Calculated properties

gas-phase dissociation In(Me-amd) → In + Me-amd, Me-amd: N,N'-dimethylacetamidinato / CCSD(T)//ωB97X-D3(BJ) (remark: not checked against measurements) / bond dissociation energy at 0 K: 3.30 eV
tungsten disilicide (I4/mmm), C11b structure, uniaxial compression along [001], all other stress components relaxed / DFT (PBEsol) / true compressive stress (at 12% compressive strain): 102.1 GPa / true compressive stress (at 14% compressive strain): 123.9 GPa / true compressive stress (at 16% compressive strain): 142.5 GPa
aqueous half-reaction [RuO2F(OH)(H2O)] + H2O + 2 e⁻ ⇌ [RuF(OH)5]²⁻ / r²SCAN-D4/SMD//B3LYP-D4 with 12 explicit outer waters (remark: the method's mean absolute error on like measurements is 0.30 V; a species may have a lower form) / standard reduction potential vs SHE: 0.58 V
Si(100)(2×1) with two H atoms per dimer (one on each Si), etch step (*Si)2(*SiH)Si(OCH3) + HF(g) → (*Si)2SiF(OCH3) + *SiH2 (HF breaking the Si-Si dimer bond), computational cell spanning 1.18 nm² in the surface plane / HSE06-D3(BJ)//r²SCAN+rVV10 with a ωB97M-V cluster correction (remark: r2SCAN+rVV10 missed its lab check on barriers) / activation barrier (from the adsorbed state): 1.78 eV / transition-state energy (relative to the separated reactants): 1.35 eV / reverse barrier: 2.91 eV
gas-phase reaction HfI4 + SiH3OH → Hf(OSiH3)I3 + HI, second reactant: a molecular model of a lone silanol, in its smallest model; surface modeled: silica / r²SCAN-D4//ωB97X-D3(BJ) (remark: not checked against measurements) / reaction enthalpy at 298 K: -32.7 kJ/mol
a-HfO<sub>2</sub> (6.7 OH/nm²), O atom (bonded to Mo, and to Hf of the surface) of intact adsorbed MoO2Cl2, areal coverage of 0.84 per square nanometer / r²SCAN on r²SCAN+rVV10 geometries (remark: one small patch, and a learned potential made the glass) / Bader charge of O (ground state): -0.93 e / Bader charge of O (with the core hole, counting its charge): -0.63 e / adsorbate's gain of Bader electrons with the core hole (which overstates the charge transfer): 0.26
an adlayer of atomic C on Si-terminated NiSi2(111), 1.15 nm² cell / rev-vdW-DF2 (remark: not checked against measurements; the surface itself rearranges; lies above a mixture of thinner and denser layers in rev-vdW-DF2) / mean formation energy per adsorbate (3.5 per nm², against CH4(g) and H2(g)): 2.94 eV
4H-silicon carbide (P6<sub>3</sub>mc), substitutional lanthanum impurity at the carbon site (LaC), 4H, C(h) site, q = -1, La off-site after relaxation, no phonon-carrier scattering, n<sub>def</sub> = 1e20 cm⁻³ / r²SCAN + T-matrix and Boltzmann transport (remark: this method missed its lab check on dopants that give free carriers; the defect's scattering is probably a little low) / mean phonon-defect scattering rate from the force-constant change alone (2 THz): 0.42 ns⁻¹ / mean phonon-defect scattering rate from the force-constant change alone (3 THz): 2.5 ns⁻¹ / mean phonon-defect scattering rate from the force-constant change alone (4 THz): 10 ns⁻¹ / mean phonon-defect scattering rate from the force-constant change alone (6 THz): 110 ns⁻¹ / mean phonon-defect scattering rate from the force-constant change alone (8 THz): 240 ns⁻¹ / mean phonon-defect scattering rate from the force-constant change alone (12 THz): 180 ns⁻¹
the gas-phase dissociative ionization e⁻ + ZnHEt → ZnEt + H⁺ + 2 e⁻ / r²SCAN-D4//ωB97X-D3(BJ) (remark: not checked against measurements) / thermochemical threshold energy at 0 K: 16.83 eV
gaseous AlEt2Cl, name: chlorodiethylaluminium / ωB97X-D3(BJ) / Al-C distance (center to ligand): 1.946 Å / Al-Cl distance: 2.113 Å / C-Al-C angle: 125 degrees / C-Al-Cl angle: 117 degrees
charge-compensated Co-doped tetragonal ZrO<sub>2</sub> (P42/nmc) with Co on 3.12% of cation sites and vacancies on 1.56% of O sites, fully relaxed, single Zr<sub>31</sub>CoO<sub>63</sub> SQS / r²SCAN+rVV10 / mean Bader charge of Co: 1.37 e / mean Bader charge of Zr: 2.69 e / mean Bader charge of O: -1.35 e
amorphous SiO<sub>2</sub> with a surface F density of 4.1 nm⁻², reaction RuO4 → RuO4 (which only trades O with the surface, and is left with no bond to it), A = 1.45 nm², P = 10 Pa / transition-state theory on optB88-vdW//r²SCAN+rVV10 (remark: r2SCAN+rVV10 missed its lab check on sticking probabilities; one patch of a glass that a learned potential made; the slab has a lower form; with estimated vibrations) / Arrhenius activation energy of the reaction from the adsorbed state (250 °C): 2.35 eV / log10 of the rate constant of the reaction from the adsorbed state in s⁻¹ (250 °C): -11.5 / log10 of the reaction probability per collision (250 °C): -21.9
the reaction Ta(N(CH3)2)3(NH3)* → Ta(N(CH3)2)3* + NH3* on N-terminated ε-TaN(10-11) / optB88-vdW//rev-vdW-DF2 (remark: the same calculation in rev-vdW-DF2 missed its lab check) / activation barrier from the adsorbed reactant: 0.56 eV
adsorbed cyclo[CH<sub>2</sub>CH<sub>2</sub>CH<sub>2</sub>CH<sub>2</sub>CH<sub>2</sub>] on C54-phase TiSi<sub>2</sub>(111) (Si termination) / RPBE//rev-vdW-DF2 (remark: the same calculation in rev-vdW-DF2 missed its lab check) / adsorption energy (negative if bound): 0.22 eV / formation energy (against CH4(g) and H2(g)): 4.33 eV
Ge(110) with a single hydrogen atom chemisorbed on each first-layer germanium atom, etch step (*Ge)(*GeH)2GeH + HF(g) + NH3(g) → (*Ge)(*GeH)2GeF + H2(g) + NH3(g) (HF replacing H, with NH3 as the proton's relay), computational cell spanning 1.36 nm² in the surface plane / rev-vdW-DF2//r²SCAN+rVV10 (remark: not checked against measurements) / co-adsorption energy of both molecules before reaction (negative if bound): -0.88 eV / reaction energy (from the separated reactants to the separated products): -0.45 eV / reaction energy (from the separated reactants to the adsorbed products, before desorption): -0.78 eV / desorption energy of both gaseous products: 0.33 eV
clean Si(001)-(2×1) capped with a single atomic layer of Sb, reaction N (adatom) + Sb (top layer) → N (top layer) + Sb (adatom) (an adatom's exchange into the top layer), cell cross-section 2.36 nm² parallel to the surface / transition-state theory on r²SCAN+rVV10 (remark: not checked against measurements) / log10 of the rate constant of crossing the barrier in s⁻¹ (from an intermediate, 400 °C): 8.2 / log10 of the rate constant of crossing the barrier in s⁻¹ (from an intermediate, 600 °C): 9.3 / log10 of the rate constant of crossing the barrier in s⁻¹ (from an intermediate, 800 °C): 9.9 / log10 of the rate constant of crossing the barrier in s⁻¹ (from an intermediate, 1000 °C): 10.3